At the r2SCAN meta-GGA level, a thin film exposing the (100) face of ZrScMg (approx. thickness 8 Å, Al instead of the outermost Mg) shows a work function φ of 3.34 eV. At the GAM level, a neutral Zn vacancy (site 1 of 2) in tetragonal Zn4Pt5Zr (P4/mmm) (40 atoms per supercell) shows a DOS within ~0.4 eV of EF of 0.378 states/eV per atom. According to DFT (PBEsol), the (100) surface of NaHgPS4 (I-4) (12.7 Å film) (remark: doubtful: the cells may differ in a second way, such as a distortion that only some of them made, so their differences needn't come from the stated change) has a surface energy of 0.08 J m⁻². At the HSE06 hybrid DFT level, the (110) facet of tetragonal CrTa8 (I4/mmm) (13.8 Å thick layer) shows a DOS within ~0.2 eV of EF of 1.008 states/eV per atom. According to r2SCAN meta-GGA, a neutral Si vacancy (site 3 of 7) in Ge5Si7 (Pm) (24-atom cell, Si-rich) has a defect formation energy of 2.98 eV. According to DFT (PBEsol), the (10-10) facet of hexagonal Mo3ZrHf2N6 (P-62m) (4.4 Å thick layer) has a surface energy of 2.59 J m⁻². At the DFT-LDA level, monoclinic MoZr2O6 (C2/m) shows a total magnetic moment per atom of 0.21 μB/atom. According to DFT (PBEsol), Te at the B position in AlB2-type VB2 (2.08% Te substitution) has a DOS within ~0.4 eV of EF of 0.447 states/eV per atom. At the SevenNet-l3i5 (machine-learned potential) level, F at the O position (next to 1 Hf and 2 Zr) in monoclinic ordered Hf0.25Zr0.5Ti0.25O2 (C2/m) (substituted fraction x = 1/24) shows a substitutional energy of -0.08 eV. According to r2SCAN meta-GGA, Sc substituting for V in A15 V3Au (Pm-3n) (1 in 24) has a DOS within ~0.4 eV of EF of 1.276 states/eV per atom. According to DFT (PBEsol), Ba8Rh3Ag (R-3m) has a DOS within ~0.4 eV of EF of 0.614 states/eV per atom. According to DFT-LDA, a neutral Hg vacancy (site 2 of 3) in monoclinic Zn3Hg3Se2Te4 (Cm) (36-atom supercell, elemental reference states) (remark: doubtful: it includes the strain energy of another functional's geometry) has a defect formation energy of 1.31 eV.